* Rb2Cu2NiCl6 in P-1, No. 2: r2SCAN+U+rVV10 heat of formation -1.3 eV atom⁻¹